{"formula": "AlSc4Zr", "sg": "P4/mmm", "xc": "HSE06", "calculated bandgap [eV]": 0.00}
{"formula": "L10 AuCu", "case": "ε_[001] = -2.4%, uniaxial", "xc": "r2SCAN", "remark": "doubtful: the k-mesh, or the interpolation on it, may be too coarse", "E(ε) − E(0) [meV/atom]": 1.726, "uniaxial stress σ (positive in tension) [GPa]": -0.238}
{"formula": "CrMoPd8", "sg": "P4/m", "case": "on the lattice of CrMoNi8", "xc": "r2SCAN", "DOS near E_F (about ±0.2 eV) [states/eV per atom]": 0.632}
{"formula": "ZnAl4Si", "sg": "I4_1/amd", "xc": "r2SCAN", "bulk resistivity at room temperature [μΩ cm]": 14.0}
{"formula": "GeSSe", "sg": "P21/c", "xc": "LDA", "remark": "doubtful", "reciprocal of the direction-averaged inverse hole effective mass [mₑ]": 0.564}
{"formula": "Cu2Zn3O5", "sg": "R3m", "xc": "SevenNet-0 (machine-learned potential)", "wavenumber of the lowest-lying optical phonon at the Brillouin zone centre (negative if imaginary) [1/cm]": 41.82}
{"formula": "CrPdFe2Ni2", "sg": "Imm2", "xc": "AM05", "remark": "not the ground state; doubtful: it includes the strain energy of another functional's geometry", "mixing enthalpy with respect to F-43m CrPdNi4 and F-43m CrPdFe4 [meV/atom]": -18.63}
{"formula": "ordered Sr1.5Ca0.5Cu", "sg": "P4/mmm", "xc": "HSE06", "calculated bandgap [eV]": 0.00}